rev-vdW-DF2//r²SCAN+rVV10 gives the etch step (*N)2(*NH)SiF + HF(g) + HF(g) → (*N)(*NH)SiF2 + *NH + HF(g) (HF breaking the Si-N back bond (to *N), with a second HF as the proton's relay) on a-Si3N4 slab carrying 4.3 F and 4.3 NH per nm² of surface (1.16 nm² slab cell, reaction at the Si with starting bonds of 1.59 Å to F and 1.69, 1.80 and 1.84 Å to N, of which the 1.80 Å one is cleaved) (remark: not checked against measurements; its edge-sharing tetrahedra may be unusually reactive; one patch of a glass that a learned potential made; one site of one small amorphous model; the surface is metastable, as it has a lower form) an E(adsorbed products) − E(separated reactants) of -0.57 eV.

ωB97M-V/SMD//B3LYP-D4 gives OH⁻-mediated Ti–O bond scission in the TiO2 model cluster Ti(OH)3-OTi(OH)3 in water (6 extra explicit H2O, [etchant] = 1 M, hydrolysis pathway) (remark: this method missed its lab check; the metal has fewer neighbors than in many solids, so may react far more easily than its film; the metal may hold too few waters; ωB97M-V's barriers on metals are below measured ones; forms with a further bridge, which can be much lower, were left out) an overall free-energy barrier ΔG‡ (25 °C, largest climb from the reactants or any earlier minimum) of 36.6 kJ mol⁻¹ and a per-bond log10 TST rate (rate in s⁻¹) for 1 M etchant at T = 25 °C of 6.4.

RPBE//rev-vdW-DF2 gives the reaction Co(acac)3* → Co(CH3C(O)CHC(CH2)O)(acac)2* + H* on Si-terminated CoSi2(111) precovered with 2.0 acac per nm² (1.49 nm² cell, acac: acetylacetonate) (remark: the reactant is unbound in this method, so this means little) a barrier height from the adsorbed reactant to the transition state of 2.00 eV.

HISS gives a vacancy on an O site near the interface of nitrided SiO2 with Si(110) (z = 3.4 Å into a-SiO2 (z = 0 at interface 1), bonding neighbors: 2 Si) (remark: one site in one model; the same calculation in HSE06 missed its lab check) a U_eff (q = +1) of -1.48 eV.

r²SCAN gives an O atom (bonded to 3 Ga; 3.27 Å from the defect) at an O vacancy (charge +2; the missing O was bonded to 2 In, 1 Ga and 1 Zn; nearest metals Ga at 2.1 Å, In at 2.3 Å, Zn at 2.6 Å, In at 3.1 Å and Zn at 3.3 Å) in amorphous In-Ga-Zn-O (In:Ga:Zn = 1:2:1) (remark: such values missed their lab check; a learned potential made the glass) a C_Q (e²qQ/h) of ¹⁷O of 4.77 MHz and a quadrupolar asymmetry of 0.75.

r²SCAN gives a Ga atom (bonded to 5 O; 3.60 Å from the defect) at an O vacancy with one H 2.2 Å away (charge -1; as H on metal; the missing O was bonded to 3 Ga; the metals nearest to the vacant site are Ga at 1.5 Å, Ga at 1.6 Å, Ga at 2.2 Å, In at 3.2 Å and Ga at 3.4 Å) in a-In-Ga-O (cation ratio In:Ga = 1:5) (remark: not checked against measurements; a learned potential made the glass; metals trap two of the electrons, and in HSE06 such forms are almost never as stable as charge +1; without the cell's charged background, about 0.2 eV higher per unit of positive charge; with the core hole its sign may differ) an initial-state contribution to the Ga 1s binding energy shift from the average over Ga atoms in the defect-free film of -0.60 eV and an initial-state Ga 1s core-level shift (CLS) from the same atom's binding energy in the pristine structure of -0.08 eV.

RPBE at r²SCAN's lattice gives a calcium–silicon defect pair (Ca_Zr–Si_Zr) in monoclinic ZrO2 (space group P2_1/c) (C1 geometry, q = -2) an interatomic distance d_Si–O from the defect Si, averaged over 3 adjacent O atoms of 1.660 Å.

r²SCAN predicts that lithium diffusion by exchange with a vacancy in Ta2AlC (space group P6_3/mmc) (Al-site substitutional–vacancy pair, vacancy also on the Al site) (remark: not checked against measurements) has a vacancy–solute binding energy, positive for attraction of -0.16 eV.

LAK on r²SCAN geometries gives an O atom (bonded to 2 In and 2 Ga; 2.67 Å from the defect) at an O vacancy (charge 0; the missing O was bonded to 2 In and 1 Ga; nearest metals Ga at 1.6 Å, In at 2.0 Å, In at 2.6 Å, In at 3.1 Å and In at 3.4 Å) in amorphous In-Ga oxide (In:Ga = 2:1) (remark: such values missed their lab check; a learned potential made the glass; the sign means little, as η is near 1) a C_Q (e²qQ/h) of ¹⁷O of 1.96 MHz.

HSE06 predicts that arsenic on the boron site (As_B) in cubic BAs (overall spin moment 1 μB when the defect charge is +1, 0 μB when it is 0) has an ε(+/0) − Ev of 1.29 eV and an Ec − ε(+/0) of 0.53 eV.

r²SCAN predicts that an interstitial antimony atom (Sb_i) in zircon (ZrSiO4) (in the lowest-lying minimum on its diffusion path) (remark: not checked against measurements) has a lowest principal value of the elastic dipole tensor for q = +3, EF = E_VBM (positive = expansive) of 21.2 eV, an intermediate principal value of the force dipole tensor (elastic dipole, positive for dilation of the crystal) in the +3 charge state, EF at the valence band top of 33.8 eV and a largest principal value of the elastic dipole tensor in charge state +3 with the Fermi level at the VBM (positive for lattice expansion) of 42.1 eV.

PBE0-D3(BJ)//ωB97X-D3(BJ) predicts that the ligand-exchange pathway from WH2(O)Cl2 + AlH3 to WH3(O)Cl + AlH2Cl in the gas phase (remark: not checked against measurements) has an enthalpy change from reactants to products at 298 K of -59.0 kJ mol⁻¹.

HSE06 gives a Ge vacancy near the interface of pseudomorphic Si on Si0.75Ge0.25(001) (at a depth of 7.5 Å in the Si0.75Ge0.25 from interface 1, with 2 Ge + 2 Si as nearest neighbors) (remark: one site in one model; includes a wider rearrangement of the stack; this method missed its lab check) a (+1/0) charge transition level above the VBM of Si0.75Ge0.25 of 0.09 eV, a thermodynamic transition level (+1/0), energy below the conduction band edge of Si0.75Ge0.25 of 0.92 eV, a +1/0 CTL with respect to the VBM of Si of 0.25 eV, a (+1/0) charge transition level below the CBM of Si of 0.73 eV, a (0/-1) charge transition level above the VBM of Si0.75Ge0.25 of 0.49 eV and a thermodynamic transition level (0/-1), energy below the conduction band edge of Si0.75Ge0.25 of 0.52 eV.

DD-PBE0 on HSE06 geometries gives Cd on Ti's site in tetragonal SrTiO3 (space group I4/mcm) (charge -1, spin 1/2, about C1 symmetry, nucleus: O with 1 Ti at 1.81 Å, 1 Cd at 2.14 Å and 4 Sr at 2.58 to 3.04 Å, 5.01 Å from the atom with the most spin) (remark: this charge is never the stable one; some of the distortion may be the host's own) a ¹⁷O isotropic hyperfine coupling constant of -4.22 MHz, a uniaxial hyperfine constant b of the oxygen-17 nucleus (A∥ = a + 2b) of -2.42 MHz, a ¹⁷O quadrupole coupling constant of -1.52 MHz and an atomic spin population (Voronoi partitioning) of 0.013 electrons.

HSE06 gives an aluminum–nitrogen defect pair (Al_C–N_C) in diamond (C) (global-minimum configuration found for each charge state) a relaxation volume of the defect with charge +1, electron chemical potential at the VBM of 9.3 Å³, a relaxation volume ΔV_rel of the +1 charge state, Fermi energy at the conduction band edge of 10.1 Å³, a lowest (most negative or least positive) strain derivative of the formation energy among defect orientations, (001) biaxial tension, charge state +1, Fermi level at the valence band maximum of -516 meV/%, a largest (most positive) strain derivative of the formation energy among defect orientations, (001) biaxial tension, charge state +1, Fermi level at the valence band maximum of -461 meV/%, a strain sensitivity of the defect formation energy under [110] uniaxial tensile stress, signed minimum over orientations (q = +1, Fermi level at VBM) of -278 meV/% and a max. dE_f/dε over orientations (uniaxial stress ∥ [110], tensile ε > 0, q = +1, EF = E_VBM) of -207 meV/%.

rev-vdW-DF2 predicts that Si3H8* splitting into SiH3SiH2* and SiH3* on the (112) facet of tetragonal WSi2, Si-terminated, with 6.4 Br per nm² preadsorbed (surface cell area 1.24 nm²) (remark: this method missed its lab check on clean surfaces' barriers; the surface itself rearranges; the layer has a lower arrangement that the search missed; the layer rearranges into a higher form than its reference, and a lower one may exist; DFT didn't follow the whole path) has a barrier height from the adsorbed reactant to the transition state of 1.66 eV.

G0W0@ωB97X-D3(BJ)//ωB97X-D3(BJ) predicts that gaseous GaCl3(thf) (name: trichloro(tetrahydrofuran)gallium) (remark: not checked against measurements) has an ionisation energy of occupied level 2, counted from the highest, degenerate levels grouped of 11.4 eV, an ionisation energy of occupied level 3, counted from the highest, degenerate levels grouped of 11.7 eV, an ionisation energy of occupied level 4, counted from the highest, degenerate levels grouped of 12.0 eV, an ionisation energy of occupied level 5, counted from the highest, degenerate levels grouped of 12.8 eV, an ionisation energy of occupied level 6, counted from the highest, degenerate levels grouped of 13.4 eV and an ionisation energy of occupied level 7, counted from the highest, degenerate levels grouped of 13.5 eV.

r²SCAN on HSE06 geometries gives a magnesium–titanium defect pair (Mg_Hf–Ti_Hf) in m-HfO2 (charge -1, spin 1/2, about C1 symmetry, nucleus: O with 1 Mg at 2.16 Å and 2 Hf at 2.17 to 2.23 Å, with the most spin) (remark: this charge is never the stable one; in a test radical the isotropic part was over 25% off the all-electron value) a ¹⁷O isotropic hyperfine coupling constant of -88.8 MHz and a uniaxial hyperfine constant b of the oxygen-17 nucleus (A∥ = a + 2b) of -113 MHz.

G0W0@ωB97X-D3(BJ)//ωB97X-D3(BJ) gives gaseous MoCpH(CO) (name: carbonyl(cyclopentadienyl)hydridomolybdenum) (remark: not checked against measurements) an ionisation energy of occupied level 13, counted from the highest, degenerate levels grouped of 27.2 eV and an ionisation energy of occupied level 14, counted from the highest, degenerate levels grouped of 32.6 eV.

r²SCAN predicts that Si (space group P6_3/mmc) (hexagonal-diamond structure, in tension along [10-10], other stresses relaxed) has a lateral strain in the [-12-10] direction at 1% elongation of -0.2 %, a lateral strain in the [-12-10] direction at 2.5% elongation of -0.6 %, a lateral strain in the [-12-10] direction at 5% elongation of -1.0 %, a lateral strain in the [-12-10] direction at 7.5% elongation of -1.5 %, a lateral strain in the [-12-10] direction at 10% elongation of -1.8 % and a lateral strain in the [-12-10] direction at 12.5% elongation of -2.2 %.

LAK ΔSCF on r²SCAN geometries gives a Ga atom (with a share of the trapped electrons; neighbours O at 1.95, 1.97 and 2.03 Å; nearest metal Zn at 2.41 Å; 1.56 Å from the defect) at an O vacancy (charge 0; the missing O was bonded to 2 Ga and 1 Zn; nearest metals Zn at 1.3 Å, Ga at 1.6 Å, Ga at 2.8 Å, Ga at 3.2 Å and Ga at 3.5 Å) in a-Ga-Zn-O (cation ratio Ga:Zn = 2:1) (remark: not checked against measurements; a learned potential made the glass; includes a lasting rearrangement of the glass) a ΔBE(Ga 2p) relative to the Ga mean in the defect-free film of 0.01 eV.

optB88-vdW on rev-vdW-DF2 geometries gives an ordered monolayer of the thiol C12H23F3S (R-SH → RS* + H*, R = 12,12,12-trifluorododecyl, H* on a surface anion) on clean rutile TiO2(110) slab (remark: not checked against measurements; sensitive to the slab's thickness; a small difference, which magnifies errors) a ΔE per added molecule (2.61 → 3.49 molecules/nm², ΔE < 0 favorable) of -1.7 eV.

r²SCAN gives an O vacancy holding one H in amorphous In-Ta oxide (In:Ta = 5:1) (charge -1, with H bonded to In at 1.83 Å, In at 1.96 Å, and 2.43 Å from the nearest O) (remark: a learned potential made the glass; this method's wavenumbers just missed their lab check) a highest harmonic vibrational frequency of H of 1548 1/cm and a net Bader charge of H of -0.45 e.

optB88-vdW//rev-vdW-DF2 predicts that the surface reaction TiF4* + SiH3* → TiF3* + SiH3F* on the mixed Si/Ti-terminated C54-TiSi2(131) surface (axes a < b < c) (remark: this method puts whole depositions too far uphill) has a reaction energy E_rxn, non-interacting separate adsorbates of 0.16 eV.

r²SCAN predicts that an O atom (bonded to 3 In and 1 Ga; 3.73 Å from the defect) at an O vacancy with one H 3.2 Å away (charge -1; as H on metal; the missing O was bonded to 4 In; the metals nearest to the vacant site are In at 1.8 Å, In at 1.8 Å, In at 2.4 Å, In at 3.8 Å and In at 3.8 Å) in a-In-Ga-O (cation ratio In:Ga = 3:1) (remark: not checked against measurements; a learned potential made the glass; metals trap two of the electrons, and in HSE06 such forms are almost never as stable as charge +1; without the cell's charged background, about 0.2 eV higher per unit of positive charge; with the core hole its sign may differ) has an initial-state contribution to the O 1s binding energy shift from the average over O atoms in the defect-free film of -0.21 eV and an initial-state O 1s core-level shift (CLS) from the same atom's binding energy in the pristine structure of -0.20 eV.

HSE06 predicts that oxygen interstitial close to the amorphous HfO2/amorphous In2O3 interface (distance to interface 1 = 6.8 Å, in a-In2O3, local coordination 1 In + 2 O at q = +2, 4 In at q = -2) (remark: one site in one model; the defect moves or rebonds away from this site; its depth differs with its charge) has a net spin polarization N↑ − N↓ in charge state -1 of 1 μ_B, a d(O–In), shortest bond of the O atom, q = -1 of 2.019 Å, an IAO charge on the oxygen atom (q = -1) of -0.83 e and a maximum Hirshfeld spin moment on a single atom (O), charge state -1 of 0.50 μ_B.

LAK on r²SCAN geometries predicts that an O atom (bonded to 3 Ga; 3.15 Å from the defect) (the lower in coupling of 2 such) at an O vacancy holding two H (charge +2; as one H on metal and a hydroxyl; the missing O was bonded to 3 Ga; nearest metals Ga at 1.7 Å, Ga at 2.1 Å, Ga at 2.9 Å, Ga at 3.3 Å and Ga at 3.4 Å) in amorphous-phase Ga2O3 (remark: such values missed their lab check; a learned potential made the glass) has a C_Q (e²qQ/h) of ¹⁷O of 4.40 MHz.

rev-vdW-DF2 gives CH2OH on the (110) surface of molybdenum precovered with 7.1 CO species per nm² (surface cell area 1.12 nm²) (remark: this method missed its lab check on clean surfaces) a reaction energy to form it from the gases CH4, H2O and H2 of 0.58 eV and a ΔE_ads relative to the clean surface (positive = weaker adsorption) of 0.10 eV.

r²SCAN predicts that an O atom (neighbours Zn at 1.86 Å (which has 4 O), Zn at 1.95 Å (4 O), In at 2.02 Å (5 O); 2.81 Å from the defect) at an O vacancy holding one H (charge -1; as H on metal; the missing O was bonded to 1 Ga and 3 Zn; nearest metals Zn at 1.7 Å, Ga at 2.1 Å, Zn at 2.5 Å, Zn at 2.8 Å and In at 2.8 Å) in amorphous In-Ga-Zn-O (In:Ga:Zn = 2:1:2) (remark: not checked against measurements; a learned potential made the glass; it may ionize in a larger cell; metals trap two of the electrons, and in HSE06 such forms are almost never as stable as charge +1; without the cell's charged background, about 0.2 eV higher per unit of positive charge; with the core hole its sign may differ) has an initial-state contribution to the O 1s binding energy shift from the average over O atoms in the defect-free film of -0.28 eV and an initial-state O 1s core-level shift (CLS) from the same atom's binding energy in the pristine structure of -0.60 eV.

r²SCAN on r²SCAN+rVV10 geometries gives a t-Hf0.5Zr0.5O2 (001) slab in vacuum (P42/nmc, 6 cation layers) (3.6 × 3.6 × 5.2 Å indexing cell, Hf,Zr alternating planes, 2 N for 3 O, 1× on each face per 26 Å²) (remark: not checked against measurements; the film left that phase as it relaxed, and what it became depends on the search; the bare film is only metastable) a substitution energy relative to the bare film per 3 O replaced with 2 N, with NH3 as reactant and H2O as product (negative if favourable) of 5.249 eV.

PBEsol gives Pca2₁ Hf0.25Zr0.75O2 with 6.25% Ca on cation sites, compensated by vacancies on 3.12% of O sites (unstressed, one Zr23Hf7Ca2O62 special quasi-random structure, single-domain, long axis labelled 1, positive 3 along the polarization relative to the fluorite parent phase) (remark: not checked against measurements) a stiffness coefficient C44 of 76 GPa, a stiffness coefficient C55 of 70 GPa and a stiffness coefficient C66 of 100 GPa.

rev-vdW-DF2 predicts that an ordered monolayer of the sulfonic acid C4H10O3S (R-SO3H → RSO3* + ½ H2, R = butyl) on bare Ta(110) (5.21 molecules per nm², 2 per cell) has a N_gauche in the tails of 0 per cell, a number of adsorbate–surface bonds averaged over the molecules of 2.5 per molecule and a mean bond length between adsorbate O and surface Ta of 2.22 Å.